DFT results

Crystal, Case, Theory, Remark, Result
amorphous Al₂O₃ surface with an OH density of 7.2 nm⁻², "reaction C3H7O* + H2 → iPrOH + H* at a full inhibitor layer of isopropanol (bound by iPrOH + OH* → C3H7O* + H2O; 3.6 per nm²), 1.11 nm² periodic slab model", optB88-vdW//r2SCAN+rVV10, r2SCAN+rVV10 missed its lab check on layers' densities and losses; one patch of a glass that a learned potential made; the slab has a lower form, surface reaction barrier starting from the adsorbed state 1.68 eV; TS energy relative to separated reactants 1.55 eV; reaction energy from the separated reactants to the adsorbed products 1.47 eV; ΔE_r for non-interacting reactants going to non-interacting products 2.52 eV; E_des of the gaseous product 1.05 eV
α-cristobalite SiO₂(101) with single silanols (one OH per surface Si) at 4.9 per nm², "reaction O-H* + O-Hf(NEtMe)3* → (O)2Hf(NEtMe)2* + HNEtMe (later ligand exchange; following O-H* + Hf(NEtMe)4 → O-Hf(NEtMe)3* + HNEtMe; the grafted Hf is bonded to one O and one OH of the surface), 1.63 nm² simulation cell", ωB97M-V//r2SCAN+rVV10, r2SCAN+rVV10 missed its lab check on barriers, "energy barrier measured from an intermediate 0.00 eV; reverse barrier from the adsorbed products 0.57 eV; max(E_j − E_i) over all states i and later states j of the reaction path, including the desorbed state 0.42 eV"
HfOF₂ (amorphous), "ligand transfer F* + SiCl4 → Cl* + SiFCl3, which hands Cl to a top Hf atom (originally bonded to 6 F), in-plane supercell area: 1.39 nm2", HSE06-D3(BJ)//r2SCAN+rVV10, r2SCAN+rVV10 missed its lab check on barriers; a higher saddle may lie on the way; one site of one small amorphous model, E(TS) − E(adsorbed state) 0.98 eV; TS energy relative to separated reactants 0.30 eV; reverse barrier from the adsorbed products 0.99 eV; largest cumulative energy rise from any state to a later one on the reaction and desorption pathway 0.98 eV
"hydroxylated rutile SnO₂(110) (4.7 terminal OH nm⁻², 4.7 bridging OH nm⁻²)", "reaction O-H* + O-Sn(NMe2)3* → (O)2Sn(NMe2)2* + HNMe2 (later ligand exchange; following O-H* + Sn(NMe2)4 → O-Sn(NMe2)3* + HNMe2; the grafted Sn is bonded to one O and one OH of the surface), 1.29 nm² simulation cell", RPBE//r2SCAN+rVV10, r2SCAN+rVV10 missed its lab check on barriers; a lower path may exist; sensitive to the slab's thickness, activation barrier 0.30 eV
GaF₃(011̄2) (5-fold-coordinated site), "ligand transfer F* + HCl → Cl* + HF, which hands Cl to a top Ga atom (originally bonded to 5 F), in-plane supercell area: 2.01 nm2", RPBE//r2SCAN+rVV10, r2SCAN+rVV10 missed its lab check on barriers; a higher saddle may lie on the way; no saddle was found; the ligand ends on another atom, E_a from the initial state of the path 0.24 eV
amorphous Si3N4 with 4.3 NH2 and 4.3 NH per nm², "reaction triazole → C2H2N3* + H* (by N-H scission, opening one of the surface's Si-N bonds; triazole = 1,2,4-triazole), 1.16 nm² cell", rev-vdW-DF2//r2SCAN+rVV10, r2SCAN+rVV10 missed its lab check on barriers; a lower path may exist; an unconfirmed saddle; its edge-sharing tetrahedra may be unusually reactive; one patch of a glass that a learned potential made; the slab has a lower form, surface reaction barrier starting from the adsorbed state 0.85 eV; TS energy relative to separated reactants -0.17 eV
"Si(100)-(2×1), with one F on each dimer atom", "etch step (*O)2(*SiF)SiF + HF(g) → (*O)2SiF2 + *SiHF (HF breaking the Si-Si dimer bond; O inserted in two of its back bonds), 1.18 nm² cell", rev-vdW-DF2//r2SCAN+rVV10, r2SCAN+rVV10 missed its lab check on barriers, E_act (adsorbed reactants → TS) 1.50 eV; barrier height relative to the separated reactants 1.24 eV; activation energy of the reverse reaction 3.12 eV; effective barrier (largest energy rise from an earlier to a later state along the pathway) 1.50 eV
clean TiN(100), "reaction [C6H3N3]H* + RuO4 → [C6H3N3]ORuO2(OH)* at a full inhibitor layer of benzotriazole (bound by benzotriazole → C6H4N3* + ½ H2; 5.0 per nm²), 1.78 nm² periodic slab model", optB88-vdW//r2SCAN+rVV10, "not checked against measurements; from a constrained structure, not a true saddle; the adsorbed precursor is ionized, so this holds only at about one per cell; the true top may be higher", surface reaction barrier starting from the adsorbed state 0.70 eV